Calculated properties

r2SCAN+rVV10 predicts that the ligand transfer F* + Al(CH3)3 → CH3* + AlF(CH3)2, which hands CH3 to a top Si atom (originally bonded to 3 O and 1 F) on amorphous SiO2 with 4.1 F per nm² (1.45 nm² cell) (remark: one patch of a glass that a learned potential made) has a Bader charge of the reacting Si at the TS of 3.31 e, a Bader charge of the reacting F at the TS of -0.92 e, a Bader charge of the reacting Al at the TS of 2.43 e and a Bader charge of the reacting C at the TS of -0.81 e. r2SCAN+rVV10 gives the reaction N-SiH2(NHtBu)* + NH3 → N-SiH2(NH2)* + tBuNH2 (co-reactant's ligand exchange; following N-H* + SiH2(NHtBu)2 → N-SiH2(NHtBu)* + tBuNH2; the grafted Si is bonded to one NH of the surface) on β-Si3N4 (0001) surface with NH2 and NH densities of 6.0 and 6.0 nm⁻², respectively (1.50 nm² supercell) a net Bader charge of the reacting Si atom at the saddle point of 3.03 e and a net Bader charge of the reacting H atom at the saddle point of 0.50 e.